Calculated properties

formula  symmetry  theory  remark  E_f [eV atom⁻¹]
lead cadmium selenide (Pb3Cd2Se5)  R-3m  mBEEF  doubtful: it includes the strain energy of another functional's geometry  -0.51
intermetallic ZnIn8  I4/mmm  MS-B86bl  doubtful: it includes the strain energy of another functional's geometry  0.05
Sr2PbO2S2  C2/m  WC  doubtful: it includes the strain energy of another functional's geometry  -1.73
barium lead hafnium oxide (BaPbHf2O6)  Pmm2  vdW-DF-cx  doubtful: it includes the strain energy of another functional's geometry  -3.22